DFT results

## aluminum nitride, Ti-Mg pair (Ti(Al)–Mg(Al)), charge -1, spin 1/2, about Cs symmetry, nucleus: Al with 4 N at 1.87 to 1.91 Å, 3.18 Å from the atom with the most spin, mean of 2 alike
r2SCAN on HSE06 geometries results
quadrupole coupling constant C_Q(²⁷Al): -2.69 MHz
∫(ρ↑ − ρ↓) dV over the atom's Voronoi cell: 0.008 electrons

## α-Al2O3 [R-3c], C on O's site next to C on O's site, charge +1, spin 1/2, about C1 symmetry, nucleus: Al with 5 O at 1.84 to 2.02 Å and 1 C at 2.10 Å, 3.0 Å from the atom with the most spin
PBEsol on HSE06 geometries results
quadrupole coupling constant C_Q(²⁷Al): -3.36 MHz
∫(ρ↑ − ρ↓) dV over the atom's Voronoi cell: 0.066 electrons

## HfZrO4 [Pc], Al on Hf's site next to W on Hf's site, polar orthorhombic phase, Hf and Zr in alternate (001) planes, charge 0, spin 1/2, about C1 symmetry, nucleus: Al with 6 O at 1.89 to 2.13 Å, part of the defect, 3.76 Å from the atom with the most spin
DD-PBE0 on HSE06 geometries results
remark: the sign means little, as η is near 1
quadrupole coupling constant C_Q(²⁷Al): 2.86 MHz